Calculated properties

copper (Cu) (space group Fm-3m), Al-P pair (Al on Cu's site and P on Cu's site), 108-site supercell, 4.40 Å apart, on lattice sites 4.37 Å apart, sharing 2 host neighbours by r²SCAN (remark: this method missed its lab check on indium's pairs in Cu and Ag; may not be converged with the k-mesh) => pair binding energy (positive when binding is favorable) -0.004 eV